DFT results

- Ir in Fm-3m, randomly placed Pd atoms on Ir sites, 2.9 per 100 lattice sites: PBEsol electronic density of states at the Fermi energy, N(EF) 0.89 states/(eV atom)
- a-InGaZnO (In:Ga:Zn = 1:1:2), O atom (bonded to 1 In, 1 Ga and 1 Zn; 3.04 Å from the defect) at interstitial H (charge -1; as a hydroxyl; nearest metals Ga at 2.3 Å, Ga at 2.4 Å, In at 2.8 Å, In at 2.8 Å and Zn at 2.9 Å): r2SCAN (remark: such values missed their lab check; a learned potential made the glass; it may ionize in a larger cell; metals trap two of the electrons, and in HSE06 such forms are almost never as stable as charge +1; includes a lasting rearrangement of the glass) ¹⁷O quadrupole coupling constant (C_Q) 5.70 MHz, asymmetry parameter of the nuclear quadrupole interaction 0.25
- β-Ga2O3 in C2/m, Fe on Ga's site next to interstitial Li, charge +1, spin 5/2, on the Ga site with 6 O at a mean 2.00 Å, about C1 symmetry, nucleus: O with 1 Li at 1.83 Å, 2 Ga at 1.87 to 2.04 Å and 1 Fe at 2.00 Å, 2.0 Å from the atom with the most spin: HSE06 site-projected net spin of p character (PAW sphere) 0.086 electrons
- TiN(100) with 3 Cl substituted for each N at 2.8 per nm², from the bare surface, recoil ejection of Cl from the surface, outward normal impulse on the chlorine atom, bound to the surface via 3 titanium neighbors and recessed 1.02 Å from the highest atom, 0.71 nm² simulation cell at 0 K: r2SCAN mean chlorine-titanium bond length to the surface before the kick 2.66 Å, q_Bader of the kicked Cl (before the kick) -0.70 e, pre-recoil average Bader net charge of the titanium atoms bonded to it 1.66 e
- amorphous gallium zinc oxide with an atomic Ga:Zn ratio of 1:5, Zn atom (neighbours O at 1.95, 1.97 and 1.98 Å; H at 1.68 Å; nearest metal Zn at 2.96 Å; 1.68 Å from the defect) at an O vacancy holding one H (charge 0; as H on metal; the missing O was bonded to 4 Zn; nearest metals Zn at 2.0 Å, Zn at 2.0 Å, Zn at 2.1 Å, Zn at 2.3 Å and Zn at 3.5 Å): r2SCAN (remark: not checked against measurements; a learned potential made the glass; it may ionize in a larger cell; the isotropic part lacks core polarization; this form is never the stable one in HSE06) ⁶⁷Zn Fermi contact coupling constant 28.2 MHz, principal value of A(⁶⁷Zn) with the smallest magnitude 26.3 MHz, principal value of A(⁶⁷Zn) with the second-largest magnitude 26.5 MHz, zinc-67 principal hyperfine parameter A of largest magnitude 31.8 MHz
- amorphous HfSiO4, reaction Hf-O + HBr → Hf-Br + H-O of one molecule with one Hf-O bond, at one 2.11 Å bond picked as typical, with the attacked Hf bonded to 6 O, and the leaving O to 1 Si and 2 Hf at angles of 92° and 135° to the bond: PBE0-D3(BJ) on r2SCAN+rVV10 geometries (remark: barely checked against measurements; a learned potential made the glass; probably about 0.2 eV too low, to judge by coupled cluster on molecules; the search is unsure in glasses with a metal; next to no barrier is left with zero-point energy; the attacked bond doesn't fully break) barrier height from the molecule's lowest-energy configuration adjacent to the bond 0.04 eV
- Si–O bond-breaking reaction of the SiO2 model cluster Si(OSiH3)3-OSiH3 with HO2⁻ (O–O bond retained) in water, microsolvated by 3 extra waters, 1 mol/L etchant, associative route: ωB97M-V/C-PCM//B3LYP-D4 (remark: this method missed its lab check) reactant-complex free energy at 25 °C, referenced to the free reactants 33.0 kJ/mol, Gibbs energy of activation Δ‡G for TS1 measured from the isolated reactants (formation of the Si-O bond, 25 °C) 36.3 kJ/mol, G_rel of the intermediate (adduct, 25 °C, separated reactants as reference) -0.4 kJ/mol, free-energy change from the separated reactants to the second transition state (Si–O bond scission accompanied by hydrogen transfer) at 25 °C 51.9 kJ/mol, product-complex free energy at 25 °C, referenced to the free reactants 19.2 kJ/mol
- monoclinic zirconium dioxide in No. 14, Ga–Sc complex (Ga_Zr–Sc_Zr), charge -1, spin 1/2, about C1 symmetry, nucleus: O with 3 Zr at 2.05 to 2.20 Å, 2.73 Å from the atom with the most spin: DD-PBE0 on HSE06 geometries (remark: this charge is never the stable one; the sign means little, as η is near 1) oxygen-17 quadrupole coupling constant (QCC) 1.13 MHz
- the aqueous cleavage of the Ge-Ge bond of GeH2(GeH3)-GeH3 (a cluster model of germanium) by HF2⁻, 1 further explicit water, etchant at 1 mol/L, direct path with no adduct: r2SCAN-D4/SMD//B3LYP-D4 (remark: this method missed its lab check; a lower path may exist; with so few waters the barrier may be far off; ωB97M-V's barriers for Ge and SiGe are far above those from measured etch rates) free energy of activation ΔG_act (25 °C, max. rise from reactants or any prior minimum) 143.8 kJ/mol, log10 of the pseudo-first-order Eyring rate constant per bond in s⁻¹ at 25 °C and 1 mol/L etchant -12.4
- ZnInGaO4 in R3m, Zr on In's site, ordered model, charge +1, no free-carrier scattering, 1e20 defects/cm³: r2SCAN + T-matrix and Boltzmann transport (remark: this method missed its lab check on dopants that give free carriers; the defect's scattering is probably a little low; the change in the bonds probably reaches beyond the atoms calculated; the real, disordered material conducts heat much less well) c-axis lattice thermal conductivity κL at 300 K 16.6 W/(m·K)
- reaction [Sr(C6H5O7)(H2O)5]⁻(aq) ⇌ [Sr(C6H5O7)(OH)(H2O)4]²⁻(aq) + H⁺(aq), ligand, in any protonation state: citrate: LC-ωPBE-D3(BJ)/SMD//B3LYP-D4 with no outer waters and a literature proton hydration energy (remark: the same calculation in ωB97M-V/SMD missed its lab check; the method's mean absolute error on like measurements is 4.1 log units) pKa (25 °C) 20.7
- Ti diffusion along the Σ5 (210)[001] symmetric tilt grain boundary in bcc W: PBEsol (remark: the same calculation in r2SCAN missed its lab check; may depend on the cell's width) minimum activation energy over directions, referenced to bulk diffusion -2.33 eV, Ea,gb(min) − Ea,bulk + ΔE_seg -2.33 eV
- a-InGaZnO (In:Ga:Zn = 1:2:1), O atom (bonded to 1 In and 2 Ga at 1.83 to 2.14 Å) (the higher in coupling of 2 such), no defects, quench #6: HSE06 on r2SCAN geometries (remark: such values missed their lab check; a learned potential made the glass) ¹⁷O quadrupole coupling constant (C_Q) 5.01 MHz
- amorphous In-Ga-Zn oxide (In:Ga:Zn = 3:2:1), O atom (bonded to 1 In and 2 Ga at 1.82 to 2.25 Å), defect-free, quenched sample 5: r2SCAN (remark: such values missed their lab check; a learned potential made the glass) ¹⁷O quadrupole coupling constant (C_Q) 5.37 MHz, asymmetry parameter of the nuclear quadrupole interaction 0.48
- amorphous indium zinc oxide with an atomic In:Zn ratio of 1:5, O atom (bonded to 2 In and 2 Zn at 1.99 to 2.17 Å), no defects, quench #4: r2SCAN (remark: such values missed their lab check; a learned potential made the glass) ¹⁷O quadrupole coupling constant (C_Q) 2.90 MHz, asymmetry parameter of the nuclear quadrupole interaction 0.27
- Ti_5 on clean RuAl(110), prior to any reaction with the substrate: PBEsol (remark: the same calculation in r2SCAN+rVV10 missed its lab check) total energy difference, heaped or upright configuration minus flat-lying configuration 2.96 eV